Simulation summary

Q: What does HISS + transition-state theory with a kT/h prefactor give for a normal Si-Si bond near the interface between nitrided SiO2 and Si(001) (1.2 Å into the Si from interface 1, total charge 0, reaction: Si-Si + H2O → Si-OH + H-Si) (remark: one path at one site in one model; not checked against measurements)?
A: The log10 of the ZPE-corrected forward rate constant in s⁻¹ at 125 °C is -14.2, the log10 of the ZPE-corrected forward rate constant in s⁻¹ at 400 °C is -2.9, the log10 kr (s⁻¹, ZPE-corrected, T = 125 °C) is -7.3 and the log10 kr (s⁻¹, ZPE-corrected, T = 400 °C) is 1.2.

Task: estimate the transition-state theory on r2SCAN+rVV10 result for a single Au adatom on a (1×1) Au monolayer on Ru(0001) (remark: not checked against measurements; the added element's arrangement is assumed; only a scale, as the barrier is under 3 kT).
Answer: per-path rate constant for hopping in the lowest-barrier direction at 100 °C 7.4e+10 s⁻¹, per-path rate constant for hopping in the lowest-barrier direction at 250 °C 1.6e+11 s⁻¹ and per-path rate constant for hopping in the lowest-barrier direction at 400 °C 2.4e+11 s⁻¹

Q: What does r2SCAN+rVV10 give for a top Al atom (originally bonded to 5 F) carrying 2 CO on (01-12) surface of α-AlF3 at its pentacoordinate site (1.92 nm² cell) (remark: a state may be metastable)?
A: The Bader atomic charge of Al is 2.63 e, the net Bader charge of all ligands is -0.01 e, the outward relaxation of the Al atom is 0.26 angstrom, the shortest Al-surface bond distance, d_min is 1.75 angstrom and the number of bonds still linking the Al atom to the surface is 4.

Q: What does r²SCAN give for an interstitial Ag impurity in a-Si:H with hydrogen concentration of 10 at.% (charge 0, mean over cells) (remark: a learned potential made the glass; charge or spin leaves the guest in some cells; a saddle is unconfirmed)?
A: The transition-state total magnetic moment for migration is 1 μ_B, the minimum Ag–neighbour separation at the saddle point of the migration path is 2.47 angstrom and the elastic strain energy of the glass network at the migration transition state is 0.56 eV.

Q: What does r²SCAN give for InAs (F-43m) with Cd on 3.12% of the In sites (5.6×10²⁰ cm⁻³) (periodic array of neutral dopants, at the undoped r2SCAN+rVV10 lattice, no spin-orbit coupling) (remark: not checked against measurements)?
A: The VBM shift upon doping, with host-core alignment is 0.067 eV, the remaining spectral weight at the top of the valence band is 98 %, the projection of the VBM state onto Cd is 1.9 %, the dopant-induced CB edge shift (host-core reference) is 0.068 eV, the fraction of spectral weight preserved at the conduction band edge is 99 % and the Cd character of the CBM is 1.1 %.

Task: estimate the r2SCAN+rVV10 result for vacancy-compensated antipolar Pbca-HfO2 (6.25 cation% Al, 3.12 cation% Si, 1.56% of O sites vacant) (stress-free, one quasi-random Hf29Al2SiO63 cell).
Answer: effective CN of Al 5.7, mean bond length around Al 1.963 angstrom, effective CN of Hf 6.7, mean bond length around Hf 2.125 angstrom, effective CN of Si 4.0 and mean bond length around Si 1.663 angstrom

Task: estimate the r²SCAN result for antipolar orthorhombic (Pbca) Hf0.5Zr0.5O2 doped with 3.12 cat.% Ca, charge-compensated by oxygen vacancies on 1.56% of the O sites (clamped to the polar phase's (111) plane at +1% biaxial strain, in its own lowest orientation, one quasi-random Zr16Hf15CaO63 cell) (remark: not checked against measurements).
Answer: smallest of the three pseudocubic lattice parameters 5.066 angstrom, intermediate pseudocubic lattice parameter 5.119 angstrom and longest cell edge in the pseudocubic setting 5.286 angstrom

Q: What does HSE give for the P21/c monoclinic phase of ZrO2 with In dopants at 6.25% of cation sites and charge-neutralizing O vacancies at 1.56% of sites (stress-free, one quasi-random Zr30In2O63 cell) (remark: not checked against measurements)?
A: The theoretical Eg (counting any defect levels) is 4.97 eV.

Task: estimate the LAK result for Zr2Ni3Si4 (Cmce) (r2SCAN structure, axes a < c < b).
Answer: ballistic conductance per unit area across the (001) plane 0.373 ×10¹⁵ S/m², ballistic conductance per unit area across the (100) plane 0.436 ×10¹⁵ S/m², ballistic conductance per unit area across the (010) plane 0.236 ×10¹⁵ S/m², ballistic conductance per unit area across the (110) plane 0.424 ×10¹⁵ S/m², ballistic conductance per unit area across the (101) plane 0.413 ×10¹⁵ S/m² and ballistic conductance per unit area across the (011) plane 0.355 ×10¹⁵ S/m²

Q: What does PBEsol + Boltzmann transport with a constant mean free path give for PdTeI (P42/mmc) (r2SCAN structure) (remark: the same calculation in r2SCAN missed its lab check; without dispersion, so weakly bound layers or chains may lie too far apart; so anisotropic that a polycrystal's value can lie far from the mean)?
A: The low-field Hall coefficient R0 for H ∥ a at T = 295 K is -5.79 ×10⁻¹⁰ m³/C, the RH (ordinary, B → 0, B ∥ c, T = 295 K, negative if electron-like) is -128 ×10⁻¹⁰ m³/C and the direction-averaged ordinary low-field Hall coefficient RH at 295 K (negative for electrons) is -46.4 ×10⁻¹⁰ m³/C.

Q: What does r2SCAN+rVV10 give for the reaction O-[C4H12NSi]* + HfI4 → O-HfI3* + [C4H12NSi]I at a full inhibitor layer of bis(dimethylamino)dimethylsilane (bound by SiMe2(NMe2)2 + H* → SiC4H12N* + C2H7N; 2.1 per nm²) on a-SiO2 with an OH site density of 4.1 sites/nm² (1.45 nm² cell) (remark: one patch of a glass that a learned potential made; the slab has a lower form)?
A: The Bader charge of the reacting O atom at the transition state is -1.61 e, the Bader charge of the reacting Si atom at the transition state is 2.85 e, the Bader charge of the reacting Hf atom at the transition state is 2.21 e and the Bader charge of the reacting I atom at the transition state is -0.51 e.

Q: What does rev-vdW-DF2 give for the elementary step HCOO* + * → CO2* + H* on Rh(211) (remark: not checked against measurements)?
A: The ΔE_rxn (species adsorbed separately) is 0.03 eV.

Q: What does RPBE//rev-vdW-DF2 give for the 1:2 reaction of gaseous RhCl(PF3)2 and Al(CH3)3 yielding one formula unit of solid RhAl plus Al(CH3)2Cl(g), 2 PF3(g) and 4 CH3(g) (remark: this method missed its lab check, putting depositions too far uphill)?
A: The ΔE_elec of reaction is 3.49 eV, the reaction Gibbs energy at 200 °C with all gaseous species at partial pressures of 1 bar is 0.47 eV, the reaction Gibbs energy at 300 °C with all gaseous species at partial pressures of 1 bar is -0.07 eV and the reaction Gibbs energy at 400 °C with all gaseous species at partial pressures of 1 bar is -0.60 eV.

Q: What does scalar-relativistic r2SCAN give for an isolated pair of neutral F and Te atoms (lowest electronic state found, the interaction energy over the bare nuclei's repulsion) (remark: not checked against measurements)?
A: The ratio of the interatomic potential to the unscreened nuclear Coulomb repulsion at 1.8 Å is -0.000928.

Q: What does B3LYP-D4/C-PCM give for TS3 for Si–N cleavage by H3PO4 in the SiBN cluster model Si(NH2)3-NHBH2 in aqueous solution (3 further explicit waters, etchant at 1 mol/L, associative path; at this point: Si-N breaks)?
A: The internuclear distance of the scissile Si–N bond to the leaving group is 2.434 angstrom and the absolute value of the imaginary frequency is 150 cm^-1.

Task: estimate the r2SCAN-D4/SMD//B3LYP-D4 result for the aqueous-phase peracetic acid oxidation of the Si-Ge bond in a SiH(GeH3)2-GeH3 cluster representing SiGe (3 further explicit waters, etchant at 1 mol/L, multistep oxidation) (remark: this method missed its lab check).
Answer: G(reactant complex) − G(separated reactants) at 25 °C 23.4 kJ/mol, ΔG_TS1 vs. isolated reactants (Si–O bond making plus 2 H transfers, T = 25 °C) 83.9 kJ/mol, ΔG of the adduct intermediate with respect to the separate reactants at 25 °C 82.2 kJ/mol, Gibbs energy of the second transition state relative to the separated reactants (Ge-O forms, Si-Ge breaks, O-O breaks and 2 H transfers, 25 °C) 76.6 kJ/mol and relative Gibbs energy of the post-reaction complex (25 °C, separated reactants as zero) -375.9 kJ/mol

Q: What does HSE give for V_O + N near the interface of a-HfO2 on a-InGaZn4O7 (2.7 Å into the amorphous InGaZn4O7 from interface 1) (remark: one site in one model; a metastable level; the glass itself may hold the carrier; includes a wider rearrangement of the stack; this method missed its lab check)?
A: The ε(+2/+1) − E_VBM, a-InGaZn4O7 is 2.15 eV.

Q: What does B2GP-PLYP-D3(BJ)//ωB97X-D3(BJ) give for the gas-phase dissociative electron attachment e⁻ + CuCl(PMe3) → Cu(PMe3) + Cl⁻ (remark: not checked against measurements)?
A: The thermodynamic threshold energy at 0 K is 1.69 eV.

Q: What does PBE0-D3(BJ) give for the gas-phase reaction SbCl2(NEt2) → SbCl2 + NEt2?
A: The Sb-N bond length to the leaving ligand in the reactant is 1.974 angstrom, the Wiberg-Mayer bond order to the leaving group (total) is 0.96, the relaxed bond stiffness (inverse compliance) of the bond being cleaved is 339 N/m, the net charge on the dissociating ligand in the undissociated reactant from Bader analysis is -0.45 e and the De to unrelaxed fragments is 256 kJ/mol.

Q: What does HSE06 ΔSCF on r2SCAN+rVV10 geometries give for a Si atom (bonded to 4 F, and to 2 O of the surface) of intact adsorbed SiF4 on amorphous HfO2 with 6.7 OH per nm² (coverage 0.84 per nm²) (remark: not checked against measurements; one small patch, and a learned potential made the glass)?
A: The Si 2p3/2 BE shift from Si with 4 bonded F neighbors in SiF4 vapor is -3.91 eV.

Task: estimate the r²SCAN result for CoSi2 (Fm-3m) (fluorite-type structure, in uniaxial strain normal to (110), lateral lattice held).
Answer: effective elastic modulus of the slowest sound wave at tensile strain ε = 12% 16.8 GPa

Q: What does rev-vdW-DF2 give for the elementary step AlHF2* + * → AlF2* + H* on W(110)?
A: The breaking Al-H bond distance at the TS is 2.48 angstrom, the abs(ν_imag) at the TS, rigid slab is 296 cm^-1, the total net Bader charge of the adsorbed species in the TS geometry is -0.44 e and the zero-point vibrational energy correction to the forward reaction barrier is -0.05 eV.

Q: What does rev-vdW-DF2 give for solid Mg(C8H20N2)(hfac)2 (C8H20N2 has SMILES CCN(CC)CCN(C)C) (molecular crystal, space group P21/c, 4 formula units per primitive cell, an ordered model of a disordered crystal)?
A: The mean Mg-O bond length is 2.067 angstrom, the mean Mg-N bond length is 2.255 angstrom, the closest approach of fluorine and hydrogen atoms in different molecules is 2.31 angstrom, the closest intermolecular F···F contact is 2.69 angstrom and the closest intermolecular H···H contact is 2.26 angstrom.

Q: What does RPBE on rescaled r2SCAN geometries give for the pair formed by an off-center O_Ir substitutional defect and an interstitial N atom in Ir (Fm-3m) (108-site supercell, 5.10 Å apart, sharing no host neighbours, N beside 4 Ir, O beside 3 Ir) (remark: not checked against measurements; may include binding to the vacancy beside O; the interaction reaches far, so further shells and periodic images may matter)?
A: The E_bind (> 0 attractive, < 0 repulsive) is 0.215 eV.

Q: What does DD-r2SCAN give for Rh(i) in diamond cubic Si (Fd-3m) (net spin 2 μB at charge +1 and 1 μB at charge 0) (remark: such values missed their lab check)?
A: The vertical emission energy for recombination of a conduction band electron with the defect in charge state +1 is 0.94 eV, the vertical electron photoionization energy of the defect in charge state 0 is 1.03 eV, the vertical emission energy for radiative hole capture at charge state 0 is 0.12 eV and the vertical excitation energy from the VBM to the defect level, initial charge state +1 is 0.21 eV.

Task: estimate the r2SCAN-D4//ωB97X-D3(BJ) result for the gas-phase dissociation IrMeF3 → IrMeF2 + F (remark: not checked against measurements; a ground state's spin is unsure).
Answer: BDE at 0 K 3.15 eV

Task: estimate the rev-vdW-DF2 result for NiF on Ni/Si-terminated NiSi(111) (remark: a bond is so stretched that an adsorbate may be little more than its pieces; some starts fell apart, so it may be short-lived).
Answer: net Bader charge of the adsorbate -0.99 e, work function shift on adsorption at 1 adsorbate per 1.16 nm² 0.17 eV and highest harmonic vibrational frequency of the adsorbate 502 cm^-1

Task: estimate the ωB97M-V//ωB97X-D3(BJ) result for the gas-phase dissociative ionization e⁻ + NEt3 → NEt2⁺ (rearranged) + C2H5 + 2 e⁻ (parent molecule: triethylamine).
Answer: thermodynamic threshold energy at 0 K 8.22 eV

Task: estimate the HSE06 on r2SCAN geometries result for As substituting for Ga at the core of the As-core 30° Shockley partial of GaAs (F-43m) (Burgers vector 1/6⟨112⟩, line along ⟨110⟩, glide plane (111), core structure: glide set, with its core atoms paired along the line, one defect per 16.0 Å of line) (remark: not checked against measurements).
Answer: equilibrium charge state q at the dislocation core for EF = E_VBM + Eg/2 0.00 e, equilibrium charge state q in the bulk for EF = E_VBM + Eg/2 1 e, core-site defect level (+2/0) above bulk Ev 0.17 eV, core-site defect level (0/-2) above bulk Ev 0.83 eV, Fermi level above the bulk VBM at which the defect in the bulk changes between charge states +2 and +1 0.50 eV and Fermi level above the bulk VBM at which the defect in the bulk changes between charge states +1 and 0 0.86 eV

Task: estimate the r²SCAN result for an O atom (bonded to 3 Ga; 3.95 Å from the defect) at interstitial H (charge -1; as a hydroxyl; nearest metals Zn at 2.4 Å, In at 2.5 Å, In at 2.5 Å, In at 2.6 Å and In at 2.9 Å) in In-Ga-Zn oxide (amorphous, 2:3:1 metal atomic ratio) (remark: not checked against measurements; a learned potential made the glass; metals trap two of the electrons, and in HSE06 such forms are almost never as stable as charge +1; includes a lasting rearrangement of the glass; without the cell's charged background, about 0.2 eV higher per unit of positive charge; with the core hole its sign may differ).
Answer: initial-state O 1s binding energy relative to the average for oxygen in the defect-free film 0.72 eV and initial-state O 1s core-level binding energy shift relative to the same atom in the defect-free structure -0.07 eV

Task: estimate the r2SCAN+rVV10 result for a substitutional B–Sc pair on Ga sites at the 180° (10-10) domain wall of wurtzite GaN (the zigzag inversion boundary IDB*, charge 0, defect at (0.333, 0.667, 0) and (-0.333, 0.333, -0.5) of the non-polar parent's cell, one defect per 99 Å² of wall, wall moving held flat) (remark: not checked against measurements).
Answer: ΔE_barrier for the DW to pass the defect, overall, easier direction 3.643 eV, largest overall uphill energy for the domain wall to get past the defect, harder of the two directions 3.723 eV and energy barrier for moving the defect-free domain wall over the same wall area 3.439 eV

Q: What does r2SCAN+rVV10 on rescaled r2SCAN geometries give for H trapped at a vacancy of Ti in Ti2AlC (P63/mmc) (remark: not checked against measurements; the lone vacancy reconstructs, with one Al atom moved from its own site to a site of Ti)?
A: The log10 of the vacancy concentration per host atom required to trap 50% of the H at 100 °C is -11.8, the log10 of the vacancy concentration per host atom required to trap 50% of the H at 400 °C is -6.6 and the log10 of the vacancy concentration per host atom required to trap 50% of the H at 800 °C is -4.1.